Formula	Theory	Remark	Result
ThSe2(101) (Pnma) grown on MoSe2(0001) (P6_3/mmc), fit 2	r2SCAN+rVV10	-	ideal work of separation (W_sep) 0.158 J m⁻²; shortest distance across the interface 3.41 Å; interface dipole 0.181 eV
Co(0001) (P6_3/mmc) grown on Cu(111) (Fm-3m)	r2SCAN+rVV10	-	ideal work of separation (W_sep) 4.06 J m⁻²; shortest distance across the interface 2.52 Å; work function of Co minus that of Cu 0.0211 eV
InGaSb2(100) (P-4m2) [zincblende (110)] grown on Cu2GeSe3(010) (Cc)	r2SCAN+rVV10	-	ideal work of separation (W_sep) 0.724 J m⁻²; shortest distance across the interface 2.44 Å; interface dipole -0.615 eV
Na(110) (Im-3m) grown on YSi(010) (Cmcm)	r2SCAN+rVV10	-	ideal work of separation (W_sep) 0.707 J m⁻²; shortest distance across the interface 3.30 Å; work function of Na minus that of YSi 0.429 eV
KF(100) (Fm-3m) grown on CuInS2(101) (I-42d), fit 2	r2SCAN+rVV10	-	ideal work of separation (W_sep) 0.297 J m⁻²; shortest distance across the interface 2.07 Å; interface dipole -1.40 eV
Ag(100) (Fm-3m) grown on HfSi2(010) (Cmcm)	r2SCAN+rVV10	-	ideal work of separation (W_sep) 2.30 J m⁻²; shortest distance across the interface 2.49 Å; work function of Ag minus that of HfSi2 0.0431 eV
PtCoO2(0001) (R-3m) grown on CaZrO3(010) (Pnma)	r2SCAN+rVV10	this method failed a lab check: work of separation	ideal work of separation (W_sep) 2.74 J m⁻²
MgPd(110) (Pm-3m) grown on GeO2(110) (P4_2/mnm)	r2SCAN+rVV10	this method failed a lab check: work of separation	ideal work of separation (W_sep) 1.71 J m⁻²
NdSb(100) (Fm-3m) grown on CaO(100) (Fm-3m)	r2SCAN+rVV10	this method failed a lab check: work of separation	ideal work of separation (W_sep) 0.566 J m⁻²
BaTiO3(100) (Amm2) grown on Rb2Se3(010) (Cmc2_1)	r2SCAN+rVV10	-	ideal work of separation (W_sep) 0.864 J m⁻²; shortest distance across the interface 2.68 Å
Im-3m K(100) on C2221 Y3TaO7(010), fit 2	r2SCAN+rVV10	this method failed a lab check: work of separation	ideal work of separation (W_sep) 0.744 J m⁻²
Al(111) (Fm-3m) grown on Cd2GeAs4(100) (Pnma)	r2SCAN+rVV10	this method failed a lab check: work of separation	ideal work of separation (W_sep) 1.03 J m⁻²